Calculated properties

[rev-vdW-DF2] InC3Te (P-6, no. 174): net magnetic moment = 0.00 μB per atom
[r2SCAN meta-GGA] Sr3MnV2O8 (Pmc21) (remark: the magnetic order is undecided): net magnetic moment = 0.32 μB per atom
[r2SCAN meta-GGA] Ca4Pd (I4/mmm, no. 139) (remark: the magnetic order is undecided): net magnetic moment = 0.11 μB per atom
[r2SCAN meta-GGA] Sn6SiO8 (P63mc): net magnetic moment = 0.00 μB per atom
[r2SCAN+U] Pb2MoO4 (P-42_1c, no. 114): net magnetic moment = 0.00 μB per atom
[r2SCAN meta-GGA] Mg3InB5 (P-3m1, no. 164): net magnetic moment = 0.00 μB per atom
[r2SCAN+rVV10] Ba4Bi2N (I4/mmm, no. 139) (remark: the magnetic order is undecided): net magnetic moment = 0.10 μB per atom
[HSE06 hybrid DFT] YZnPO (R-3m, no. 166): net magnetic moment = 0.00 μB per atom
[r2SCAN meta-GGA] NbSi2N4 (P6_3/mmc, no. 194): net magnetic moment = 0.00 μB per atom
[r2SCANh] rhombohedral LaAlO3 (R-3c): net magnetic moment = 0.00 μB per atom
[DFT (PBEsol)] TiMoRe2 (Fm-3m): net magnetic moment = 0.00 μB per atom
[r2SCAN meta-GGA] TiVC2 (Fd-3m): net magnetic moment = 0.00 μB per atom
[r2SCAN+rVV10] ordered Cs1.5K0.5NaYOF5 (C2/c, no. 15): net magnetic moment = 0.00 μB per atom
[r2SCANh] Ba2Ti2NF9 (P2/c, no. 13): net magnetic moment = 0.00 μB per atom
[r2SCAN+rVV10] LuTe (P-6m2, no. 187) (remark: the magnetic order is undecided): net magnetic moment = 0.40 μB per atom
[r2SCAN meta-GGA] MgSiF6 (R-3): net magnetic moment = 0.00 μB per atom
[r2SCAN meta-GGA] PdAs2 (C2/c, no. 15): net magnetic moment = 0.00 μB per atom
[r2SCAN meta-GGA] MgIn2P12N22 (Pm, no. 6): net magnetic moment = 0.00 μB per atom
[r2SCAN meta-GGA] CaAu2 (Fd-3m, no. 227): net magnetic moment = 0.00 μB per atom
[HSE06 hybrid DFT] Ta2TeO8 (P21/c): net magnetic moment = 0.00 μB per atom
[r2SCAN+rVV10] K3(O2)Br (P4/mmm, no. 123): net magnetic moment = 0.00 μB per atom
[r2SCAN+rVV10] BaCuScTeSe2 (Cmcm): net magnetic moment = 0.00 μB per atom
[r2SCAN meta-GGA] Sc4Rh3Ir (I4/mmm, no. 139): net magnetic moment = 0.00 μB per atom
[r2SCAN+U] NiTaO4 (I41md): net magnetic moment = 0.17 μB per atom